Computed values

initially bare cubic TaN(100), then modified (N replaced by O: 1.3 per nm²), recoil ejection of O from the surface, kick along the outward normal to the O atom, which has 1 O-Ta bond to the surface and is outermost, 0.77 nm² cell at 0 K, one trajectory after a recoil of 9.049 eV
functional: r2SCAN molecular dynamics
greatest force pulling the O back: 7.55 eV/Å
rise of the O at the greatest force: 0.44 Å
angle of its flight from the normal (as the O comes clear): 3 degrees
kinetic energy of its lateral motion (as the O comes clear): 0.00 eV
kinetic energy of the slab (as the O comes clear): 0.08 eV
largest displacement in the slab (as the O comes clear): 0.15 Å

hydroxylated anatase TiO2(001), with 4.7 terminal OH per nm², recoil ejection of O from the surface, kick along the outward normal to the O atom, which has 2 O-Ti bonds to the surface and lies 1.62 Å below the highest atom, 1.28 nm² cell at 0 K, one trajectory after a recoil of 10.4 eV
functional: r2SCAN molecular dynamics
greatest force pulling the O back: 6.21 eV/Å
rise of the O at the greatest force: 0.89 Å
angle of its flight from the normal (as the O comes clear): 11 degrees
kinetic energy of its lateral motion (as the O comes clear): 0.02 eV
kinetic energy of the slab (as the O comes clear): 0.58 eV
largest displacement in the slab (as the O comes clear): 0.44 Å